1. UCTe [P4/nmm]: r2SCAN volume 21.2 Å³ per atom